DFT results

With HSEsol, we obtain for the (101̄0) surface of Sc₄Ni₂ZnGa in R3̄m, rhombohedral (6.6 Å thick film) a density of states within about 0.2 eV of the Fermi level of 0.448 states/eV per atom.
With r2SCAN, we obtain for the (10-10) surface of YbHg3 in P63/mmc (11.2 Å film) (remark: doubtful: two programs disagree under PBEsol) a density of states within about 0.2 eV of the Fermi level of 0.387 states/eV per atom.
Calculations on the (110) surface of Sn₃Te in P4/mmm, tetragonal (9.2 Å thick film) with LDA (remark: doubtful) yield a density of states within about 0.2 eV of the Fermi level of 0.533 states/eV per atom.
Calculations on the (101̄1) surface of hexagonal close-packed Al (19.6 Å thick film) with HSEsol yield a density of states within about 0.2 eV of the Fermi level of 0.367 states/eV per atom.
With r2SCAN, we obtain for the (010) surface of Ti₄In in Immm, orthorhombic (7.8 Å thick film) a density of states within about 0.2 eV of the Fermi level of 1.683 states/eV per atom.
Calculations on the (101̄0) surface of FeCo₄Pt in P6/mmm, hexagonal (10.4 Å thick film) with r2SCAN yield a density of states within about 0.2 eV of the Fermi level of 0.731 states/eV per atom, a spin polarisation near the Fermi level of -62.60 % and a largest spin moment on one atom of 3.100 μB.
Calculations on a (110)-cut slab of MnAl₄ (parent-cubic {210} orientation, thickness of about 9 Å, with replacement of the outermost aluminum by indium) with optPBE-vdW yield a density of states within about 0.2 eV of the Fermi level of 0.567 states/eV per atom, a spin polarisation near the Fermi level of -1.68 % and a largest spin moment on one atom of 1.557 μB.
With PBEsol, we obtain for the (010) surface of Ta₅Cr in Cmmm, orthorhombic (13.6 Å thick film) a density of states within about 0.2 eV of the Fermi level of 1.255 states/eV per atom.